DFT results

When the reaction Ge-Se + HCl → Ge-Cl + H-Se of one molecule with one Ge-Se bond in amorphous phase of GeSe (at one 2.41 Å bond picked for a low transition state, with the attacked Ge bonded to 1 Se and 3 Ge, and the leaving Se to 2 Ge at an angle of 113° to the bond, before the molecule comes) is calculated with r2SCAN+rVV10 (remark: a learned potential made the glass), the Bader charge of the attacked Ge is 0.29 e and the Bader charge of the leaving Se is -0.61 e. We ran r2SCAN+rVV10 on the reaction Ge-S + H2S → Ge-SH + H-S of one molecule with one Ge-S bond in amorphous phase of GeS2 (product of attack on a representative 2.22 Å Ge–S bond, attacked Ge initially coordinated by 4 S, leaving S by 2 Ge at 106° to that bond) (remark: a learned potential made the glass) and found that its Bader charge of the attacked Ge is 1.40 e, its Bader charge of the leaving S is -0.32 e, its Bader charge of the molecule's S is -0.36 e and its Bader charge of the transferred H is 0.01 e.